Compound & Symmetry & Theory & Result & observed \\
\hline
CaTi2SnO6 & Amm2 & r2SCAN meta-GGA & crystallographic density D$_{x}$ 4.54 g/cm3; E$_{coh}$ per atom 6.14 eV per atom & - \\
TlNi2S2 & I4/mmm & r2SCAN meta-GGA & crystallographic density D$_{x}$ 6.97 g/cm3; energy relative to the most stable decomposition products 55 meV per atom; E$_{coh}$ per atom 3.85 eV per atom; D(E$_{F}$) 0.66 per eV per atom & - \\
Fe$_{3}$Ir$_{13}$ & Im-3m & r2SCAN meta-GGA & crystallographic density D$_{x}$ 19.89 g/cm3; energy relative to the most stable decomposition products 20 meV per atom; E$_{coh}$ per atom 6.73 eV per atom; D(E$_{F}$) 0.80 per eV per atom & - \\
Ti$_{3}$Sn & Pm-3m & DFT (PBEsol) & crystallographic density D$_{x}$ 6.26 g/cm3; energy relative to the most stable decomposition products 39 meV per atom; D(E$_{F}$) 1.30 per eV per atom & Ti3Sn (P63/mmc): density 6 g/cm³ \\